Computed values

compound  symmetry  theory  result
CsRbAl2As2O7  Imm2  r2SCAN with spin–orbit coupling  VB spin splitting 0.00 meV; spin-orbit-induced spin splitting in the conduction band 1 meV
melilite-type Eu2Be2SiO7  -  r2SCAN  beryllium electric field gradient (V_zz) -0.41 ×10²¹ V/m²; asymmetry parameter η of the Be EFG tensor 0.65; abs(C_Q) for Be 0.530 MHz; highest NQR transition frequency for Be 0.283 MHz; silicon electric field gradient (V_zz) 0.75 ×10²¹ V/m²; asymmetry parameter η of the Si EFG tensor 0.00
PuPb2  I41/amd  r2SCAN  partial DOS of Pu 6d states at E_F per eV and Pu atom 0.35; partial DOS of Pu 5f states at E_F per eV and Pu atom 1.96; partial DOS of Pb 6s states at E_F per eV and Pb atom 0.041; partial DOS of Pb 6p states at E_F per eV and Pb atom 0.29
YPt2Zn4  P42/mnm  r2SCAN  bulk modulus B 122 GPa
MgZn3(CO3)4  R-3  r2SCAN  band gap E_g neglecting spin-orbit coupling (r2SCAN) 4.56 eV
NiSO4  Cmcm  r2SCAN+U  bulk modulus B 94 GPa
Sr3PdGa3Ge2  P-62m  r2SCAN  reflectivity (450 nm) 48 %; reflectivity (550 nm) 58 %; reflectivity (633 nm) 57 %; reflectivity (650 nm) 56 %
BaPd3Sn2  P6mm  r2SCAN  partial DOS of Ba 5d states at E_F per eV and Ba atom 0.45; partial DOS of Pd 4d states at E_F per eV and Pd atom 0.17; partial DOS of Sn 5s states at E_F per eV and Sn atom 0.082; partial DOS of Sn 5p states at E_F per eV and Sn atom 0.39
La5Rh2Au5  C2/m  r2SCAN  nearest-neighbour bond length d(Rh–Au) 2.74 angstrom; nearest-neighbour bond length d(La–Rh) 2.86 angstrom; nearest-neighbour bond length d(La–Au) 3.05 angstrom; nearest-neighbour Au–Au distance 3.15 angstrom
Pd2Pt6In  P42/mnm  r2SCAN  free-carrier plasma energy without interband screening 4.62 eV; −ε_1/ε_2 at 633 nm 0.82; solar absorptance α_s (opaque) 26 %; visible light transmittance of a 10 nm film 22 %; bandwidth of hyperbolic dispersion 0.00 eV; mean interband ε″ (800–2500 nm) 60
ScNbPd2Sn2  Pmn21  r2SCAN  ΔE_f -0.66 eV/atom
Sc2InN  Cmcm  r2SCAN  free-carrier plasma energy without interband screening 3.56 eV; lowest principal unscreened plasma frequency 2.54 eV; lowest plasmon energy 12.92 eV; solar absorptance α_s (opaque) 52 %; visible light transmittance of a 10 nm film 33 %; bandwidth of hyperbolic dispersion 0.00 eV
La2Cu3Zn5  Ibam  r2SCAN  color coordinate L* 82; redness (a*) 3; colour coordinate b* 3; C* 4
La2Pt12Ga7  P-6  r2SCAN  average atomic basin volume of lanthanum from Bader analysis 20.2 Å³; average atomic basin volume of platinum from Bader analysis 19.8 Å³; average atomic basin volume of gallium from Bader analysis 11.4 Å³
Cs2Sn3Sb2S10  P21/c  r2SCAN+rVV10  nearest-neighbour bond length d(Sn–S) 2.39 angstrom; nearest-neighbour bond length d(Sb–S) 2.44 angstrom; nearest-neighbour bond length d(Cs–S) 3.40 angstrom
Cd2(CN2)F2  C2/m  r2SCAN  nearest-neighbour bond length d(C–N) 1.23 angstrom; nearest-neighbour bond length d(Cd–F) 2.22 angstrom